DFT results

Q: What does rev-vdW-DF2 give for Ti3SbGa2N2 [P3m1, no. 156] (remark: doubtful: it includes the strain energy of another functional's geometry)?
A: The formation energy from the elements is -0.9 eV atom⁻¹.

Task: estimate the SCAN+rVV10 result for BaLa3Pd [Pm-3m, no. 221].
Answer: formation energy from the elements -0.2 eV atom⁻¹

Task: estimate the PBEsol+D3 result for Sr4Bi2O [I4/mmm, no. 139].
Answer: formation energy from the elements -1.7 eV atom⁻¹

Task: estimate the vdW-DF result for Pb2LaNbO6 [I4/m, no. 87] (remark: doubtful: it includes the strain energy of another functional's geometry).
Answer: formation energy from the elements -2.4 eV atom⁻¹

Task: estimate the PET-OMAD-S (machine-learned potential) result for LaPdGaN [P4/nmm].
Answer: formation energy from the elements -1.0 eV atom⁻¹

Q: What does DFT-PBEsol give for Mg3CdB8 [P6/mmm, no. 191]?
A: The formation energy from the elements is 0.0 eV atom⁻¹.

Task: estimate the PET-OMAD-S (machine-learned potential) result for BaSr2Zn [P4mm, no. 99].
Answer: formation energy from the elements -0.1 eV atom⁻¹

Task: estimate the DFT-PBEsol result for Rb2Na2Mg3ZnAs4 [Fmm2].
Answer: formation energy from the elements -0.6 eV atom⁻¹